formula & symmetry & system & theory & remark & result \\
\hline
aqueous conversion of [Ge(C2H2O3)(OH)2(H2O)] (trigonal bipyramidal, singlet, ligand bound by 1 alcohol O and 1 carboxyl O) to [Ge(C2H3O3)(OH)3] (tetrahedral, singlet, ligand bound by 1 alcohol O, protonated at carboxyl O) & - & balanced by liquid water; ligand, in any protonation state: glycolate & ωB97M-V/SMD//B3LYP-D4 with no outer waters & not checked against measurements & standard free energy change ΔG° at 25 °C 7.6 kJ mol⁻¹ \\
non-crystalline InGaZnO4 formed by cooling at 270 kelvin per picosecond & - & Zn atom (bonded to 6 O at 1.98 to 2.42 Å), defect-free, quenched sample 7 & r²SCAN with semicore states & such values missed their lab check; a learned potential made the glass & C_Q (e²qQ/h) of ⁶⁷Zn -22.3 MHz \\
NiAl intermetallic & Pm-3m & (2 2 -1) face, unreconstructed, vicinal to (110), second lowest-energy edge termination in PBEsol at midway chemical potentials, whose least coordinated atom is Ni with 7 neighbours, with 0.5 fewer Al atoms per period than the crystal and its terraces would have & r²SCAN+rVV10 on rescaled PBEsol geometries & not checked against measurements & specific surface energy (chemical potentials midway between the pure elements' limits) 2.6 J/m^2 \\
dimerized Si0.5Ge0.5(100) (2×1) with one Cl at each end of every dimer, after O adsorption at an areal density of 0.8 atoms per nm² & - & reaction H2O(g) → O(surface) + H2(g), 1.23 nm² cell & RPBE//r²SCAN+rVV10 & r2SCAN+rVV10 missed its lab check on metals; a rebuilt layer, which a real surface needn't reach; one random arrangement of the alloy & avg. reaction energy, zero to current coverage -0.63 eV \\
CuAl2 intermetallic & I4/mcm & atomic site-swapping disorder, long-range order parameter 0.74, where 1 is ordered and 0 random & r²SCAN on PBEsol geometries & - & N(EF) 0.31 states/(eV atom); energy per atom relative to the perfect crystal 0.068 eV per atom \\
AlN & P63mc & ordered alloy with B on 1 of 8 Al sites, wurtzite structure, neutral Al7BN8 cell of symmetry P3m1, in shear on (10-10) along [-12-10], other stresses relaxed & r²SCAN & - & E_strain at shear strain γ = 1.4% 0.9 meV/atom; E_strain at shear strain γ = 3.5% 5.3 meV/atom; E_strain at shear strain γ = 7% 20.8 meV/atom; E_strain at shear strain γ = 8.8% 32.2 meV/atom; E_strain at shear strain γ = 10.5% 45.6 meV/atom; E_strain at shear strain γ = 12.1% 59.2 meV/atom \\
a free-standing (111) film of 4 cation layers cut from polar orthorhombic (Pca21) Hf0.5Zr0.5O2 & - & polar axis c, Hf and Zr in alternate planes, with 1 × (F⁻ added on the positive face and O replaced by F on the negative face) per 45 Å² cell & HSE06 on r²SCAN+rVV10 geometries & not checked against measurements & specific surface energy (mean of both faces, relative to the crystal and free HF and H2O at 0 K) 0.8 J/m^2; formation energy relative to bulk monoclinic P21/c and gas-phase HF and H2O at 0 K 335.2 meV per cation; E_rel of the parent crystal (reference: bulk monoclinic P21/c) 66.5 meV per cation; ΔE per added surface charge pair vs. the bare slab (HF consumed, H2O released, ΔE < 0 is favorable) -2.871 eV; vacuum level difference between the polar faces (positive minus negative) 0.45 eV; ionization potential change ΔI compared with the bare slab (bulk valence band top to vacuum level, both faces averaged) 0.15 eV \\
XeF2 adsorbate on a fluorinated wurtzite-type ZnO(10-10) slab, 11.9 F atoms/nm² & - & coverage 0.75 per nm², intact & r²SCAN+rVV10 & the surface is metastable, as it has a lower form; at best metastable, as a reacted form is lower in r2SCAN+rVV10 & shortest bond from adsorbate F to surface Zn 2.17 Å; maximum change in Xe–F bond length upon adsorption 0.098 Å \\